| Crystal | Symmetry | Theory | Density of states within about 0.4 eV of the Fermi level [states/eV per atom] |
|---|---|---|---|
| TaSi4C5 | P3m1 | DFT-PBEsol | 0.211 |